Computed values

With DFT (LDA), we obtain for MgSn4Se5 (R-3m) a volume of 25 A^3/atom. With MACE-MPA-0+D3(BJ) (machine-learned potential), we obtain for Sb4Se3 (R-3m) a volume of 27 A^3/atom. With DFT-r2SCAN, we obtain for ordered Sn<sub>0.875</sub>Si<sub>0.125</sub> (#160) a volume of 33 A^3/atom. Calculations on Ga3AlPAs3 (Pmm2) (+1.5% biaxial strain in the (001) plane) with GFN1-xTB (tight binding) yield a volume of 23 A^3/atom. With DFT-r2SCAN, we obtain for AsCaLi (#139) a volume of 22 A^3/atom. Calculations on AsGa<sub>2</sub>O<sub>8</sub>Ta (#65) ((010) biaxial strain, ε = -3.6%) with PET-MAD-S 1.6+D3(BJ) (machine-learned potential) yield a volume of 10 A^3/atom. With DFT (LDA), we obtain for MgAl2Se4 (P-42m) a volume of 24 A^3/atom. With vdW-DF-C09, we obtain for BaIn<sub>3</sub>Mg (#119) a volume of 29 A^3/atom. Calculations on GaMn<sub>6</sub>Si<sub>3</sub>Sn<sub>2</sub> (#65) with DFT-PBEsol yield a volume of 13 A^3/atom. With DFT-r2SCAN, we obtain for GaGeHf<sub>4</sub> (#97) a volume of 19 A^3/atom. Calculations on Ca<sub>2</sub>La<sub>2</sub>O<sub>2</sub>S<sub>3</sub> (#12) with DFT-r2SCAN yield a volume of 23 A^3/atom. With PET-OMAD-S+D3(BJ) (machine-learned potential), we obtain for HfSe<sub>5</sub> (#63) a volume of 23 A^3/atom. With HSEsol, we obtain for ordered Sn<sub>0.2</sub>Si<sub>0.2</sub>Ge<sub>0.6</sub> (#12) a volume of 24 A^3/atom. With DFT (LDA), we obtain for AsCa<sub>4</sub>Cu<sub>4</sub>Sb<sub>3</sub> (#107) a volume of 21 A^3/atom. With rigid-ion Morse (force field), we obtain for ordered Zr<sub>0.75</sub>Ti<sub>0.25</sub>O<sub>2</sub> (#215) ((001) biaxial strain, ε = -0.8%) a volume of 11 A^3/atom. With MACE-MPA-0 (machine-learned potential), we obtain for Ag<sub>2</sub>CuIn (#139) a volume of 17 A^3/atom. Calculations on AlCuGa (#129) with optB86b-vdW yield a volume of 16 A^3/atom. Calculations on AlB<sub>4</sub>Hf (#191) (periodic 1/1 multilayer) with DFT-PBEsol yield a volume of 9 A^3/atom. With DFT-r2SCAN, we obtain for AlB<sub>5</sub>N<sub>6</sub> (#156) a volume of 7 A^3/atom. Calculations on BaPbS<sub>4</sub>Sr<sub>2</sub> (#10) with DFT-PBEsol yield a volume of 28 A^3/atom. With DFT-PBEsol, we obtain for Ba<sub>2</sub>Br<sub>2</sub>CN<sub>2</sub> (#12) a volume of 26 A^3/atom. With MACE-MPA-0 (machine-learned potential), we obtain for MnRhZr<sub>2</sub> (#123) a volume of 17 A^3/atom. With rSCAN, we obtain for CsI<sub>3</sub>Rb<sub>2</sub> (#164) a volume of 54 A^3/atom. With HSE12s, we obtain for MoB3 (R-3m) (+1.6% biaxial strain in the (0001) plane) a volume of 9 A^3/atom.